We ran rigid-ion Morse (force field) on MgZn2O3 [C2/m] (uniaxial ε_[100] = +1.6%, ε⊥ = 0) and found that its energy relative to the unstrained structure is 2.390 meV atom⁻¹ and its uniaxial stress (tension positive) is 5.120 GPa. When Pb2HfTiO6 [Pmm2] (-0.8% biaxial strain in the (001) plane) is calculated with DFT (PBE), the energy relative to the unstrained structure is 0.882 meV atom⁻¹ and the mean in-plane stress σ∥ (positive = tensile) is -1.199 GPa.